Calculated properties

With PBEsol, we obtain for randomly placed V atoms on Ir sites in iridium (Ir) in Fm-3m (12.0 for every 100 atomic sites of the perfect crystal) a smallest nearest-neighbour separation between vanadium atoms of 2.70 Å, a minimum interatomic distance r_min for V-Ir pairs of 2.56 Å and a smallest nearest-neighbour separation between iridium atoms of 2.61 Å.
Calculations on randomly placed V atoms on Ru sites in ruthenium metal (Ru) in P6_3/mmc (12.0 for every 100 atomic sites of the perfect crystal) with PBEsol yield a smallest nearest-neighbour separation between vanadium atoms of 2.66 Å, a minimum interatomic distance r_min for V-Ru pairs of 2.53 Å and a smallest nearest-neighbour separation between ruthenium atoms of 2.58 Å.